Computed values

CdIn₃Sn₂ (P4/mmm)
functional: DFT (r2SCAN)
magnetic moment: 0.00 μB/atom